Simulation summary

At the HSE06 hybrid DFT level, ordered Mg0.75Zn0.25S0.5Te0.5 in C2 (remark: doubtful: it includes the strain energy of another functional's geometry) shows an energy of mixing from Mg2STe and Zn2STe in the I-42d structure of 6.175 meV/atom.